## AlAsGaN (P3m1), point defect S_{As}, dopant: S, 11.1%
DFT (PBE) results
D(E) averaged from about 0.4 eV below to about 0.4 eV above EF: 0.096 states/eV per atom

## ScMo2Ga4 (I4/mmm), (101) surface, 4.1 Å film
DFT (PBE) results
remark: doubtful: it includes the strain energy of another functional's geometry
surface energy per unit area: 1.14 J m⁻²